DFT results

* PrSeS in #14: HSE06 (remark: 4f levels left out) computed E<sub>g</sub> 1.37 eV
* BaBe2O3 in P6/mmm: HSE06 computed E<sub>g</sub> 3.53 eV
* Cs<sub>3</sub>LuF<sub>6</sub> in #14: HSE06 computed E<sub>g</sub> 8.04 eV
* KB<sub>3</sub>O<sub>5</sub> in #9: DD-r2SCANH computed E<sub>g</sub> 9.25 eV